| crystal | symmetry | system | experimental value | functional | result |
|---|---|---|---|---|---|
| CsKNa2 | P4/mmm | - | - | DFT-PBEsol | formation energy per atom 0.0 eV/atom |
| cubic cadmium fluoride | - | - | a = 5.39 Å (cF12), density 6.34 g/cm³ (fluorite, single crystal, 297.65 K) | DFT-r2SCAN | lattice parameter a 5.404 Å; theoretical density 6.332 g/cc; mean distance to the closest neighbouring atom 2.340 Å; smallest interatomic separation 2.340 Å |
| AlGaSb2 | P-4m2 | - | - | DFT-PBEsol | volume 29 Å³/atom |
| zinc-blende ZnSe | F-43m | (1 1 0) surface plane, 10.1 Å thick layer | surface energy 0.6 J/m² ((110) face, fracture energy, fracture experiments) | DFT-PBEsol | specific surface energy 0.4 J m⁻² |
| GeSiO4 | Cmmm | (0 1 0) surface plane, 12.3 Å thick layer | - | DFT-PBEsol | E_vac − E_VBM 7.8 eV |
| NbW2CN2 | P-6m2 | substitutional Bi on the W site (Bi_W), ε_biaxial = -2.4%, strain plane (0001) in the ordered-cell basis, doping level 1/8 | - | DFT-PBEsol | lattice parameter a 2.829 Å; unit cell dimension c 8.807 Å; mean dopant-site bond length (CN = 6) 2.349 Å; lattice volume change on a per-atom basis 2.200 % |
| GaAlNP | Pmm2 | substitutional Cd on the Ga site (Cd_Ga), sublattice concentration 1/8 | - | r²SCAN+D3(BJ)-ATM | D(E) averaged from about 0.4 eV below to about 0.4 eV above E_F 0.106 states/eV per atom |
| ZrTaSnS6 | - | atomically thin sheet | - | DFT-r2SCAN | workfunction 5.7 eV |